Computed values

a slab model of the tetragonal Hf$_{0.5}$Zr$_{0.5}$O$_2$ (110) surface (P42/nmc, free-standing, 6 cation layers) (indexed on a 3.6 × 3.6 × 5.2 Å cell, Hf and Zr in alternate planes, with 1 × (O added as a peroxide) on each face per 26 Å² cell) was studied in one-shot HSE06 on r2SCAN+rVV10 orbitals and geometries (remark: this method missed its lab check; it may have no barrier to the lower form; only metastable; the k-mesh can miss a band edge), where its IP (bulk VBM, higher-vacuum-level side) equals 8.71 eV and its bulk-referenced IP of the surface with the lower vacuum energy equals 8.63 eV.

a freestanding ZrO$_2$ membrane with (001) faces and 6 cation layers, derived from the polar oIII polymorph (Pca2_1) (polar axis c, with 1 H2O taken up on each face per 27 Å² cell, faces named by its polarization as cut) was studied in HSE06 on r2SCAN+rVV10 geometries (remark: not checked against measurements; the film left that phase as it relaxed, and what it became depends on the search; sensitive to the arrangement of H; the k-mesh can miss a band edge), where its surface ionization energy at the positive end of the polarization equals 7.78 eV, its ionization potential of the negatively polarized surface equals 7.87 eV, its E$_{ea}$ (positively polarised face) equals 2.44 eV, its EA (negative polar face) equals 2.53 eV and its calculated electronic band gap (counting any surface states) equals 5.34 eV.

a free-standing rutile (P42/mnm) TiO$_2$(001) slab with 3 cation layers (bare, held to its symmetry) was studied in HSE06 on r2SCAN+rVV10 geometries (remark: not checked against measurements; keeps its phase only while its symmetry is held; the k-mesh can miss a band edge), where its E$_{vac}$ − E$_{VBM}$ averaged over both surfaces equals 6.33 eV, its mean electron affinity of the two faces equals 3.33 eV and its calculated electronic band gap (counting any surface states) equals 3.00 eV.

a free-standing (001) film of 6 cation layers cut from monoclinic (P21/c) HfO2 (with 2 HF taken up on each face per 26 Å² cell) was studied in HSE06 on r2SCAN+rVV10 geometries (remark: not checked against measurements; sensitive to the arrangement of H; the k-mesh can miss a band edge), where its ionization energy of the surface with the higher vacuum level equals 8.80 eV, its ionisation energy I measured to the lower of the slab's two vacuum levels equals 8.20 eV, its EA (higher-vacuum-level surface) equals 3.02 eV, its lower-vacuum-level-side electron affinity equals 2.43 eV and its calculated electronic band gap (counting any surface states) equals 5.78 eV.